Simulation summary

| crystal | space group | case | theory | result | lab value |
|---|---|---|---|---|---|
| TaB | Fm-3m | neutral O interstitial, 32-atom cell | r2SCAN meta-GGA | density of states within about 0.4 eV of the Fermi level 0.188 states/eV per atom | - |
| trigonal Pd₃P₂S₈ | P-3m1, no. 164 | - | HSE06@PBE | computed widest gap near the Fermi level 2.594 eV; computed gap between filled and empty levels 2.594 eV | optical gap 2.2 eV (approximate value) |